With SevenNet-l3i5 (machine-learned potential), we obtain for Cd2OS [P3m1] (at p = 2 GPa) a frequency of the lowest Γ-point optical mode (negative values denote imaginary frequencies) of 40.09 1/cm.

Calculations on alpha-titanium [P63/mmc] (biaxially strained by -1.2% in the (10-10) plane) with GGA-PBEsol yield a frequency of the lowest Γ-point optical mode (negative values denote imaginary frequencies) of 126.7 1/cm.